Ta-doped rutile GeO2 (P42/mnm) with 6.25% of the Ge sites substituted (2.2×10²¹ cm⁻³), regularly spaced neutral dopants, constrained to the pristine r2SCAN cell, no SO coupling; TASK on r2SCAN geometries (remark: not checked against measurements); theoretical mean energy of the majority-spin Ta d level in the gap (above the valence band edge) 3.43 eV; theoretical bottom of the majority-spin Ta d level in the gap (above the valence band edge) 3.32 eV; theoretical top of the majority-spin Ta d level in the gap (above the valence band edge) 3.51 eV; filling of the majority-spin Ta d level in the gap 100 %; share on Ta of the majority-spin Ta d level in the gap 77 %